| crystal | case | method | remark | binding energy (positive if bound) relative to 2 separate atoms of interstitial F 6.3 Å into the amorphous InGaZnO4, Fermi level at the VBM of amorphous InGaZnO4 [eV] | binding energy, positive = bound, referenced to 2 separate F interstitial atoms 6.3 Å into the amorphous InGaZnO4, at EF = E_mid(a-InGaZnO4) [eV] |
|---|---|---|---|---|---|
| V_O + 2 F near the a-Al2O3/a-InGaZnO4 interface | z = 1.6 Å into amorphous InGaZnO4, with z = 0 at interface 2 | HSE06 hybrid DFT | one site in one model; includes a wider rearrangement of the stack; a lower structure may be missing; its depth differs with its charge; not checked against measurements | 1.33 | 1.33 |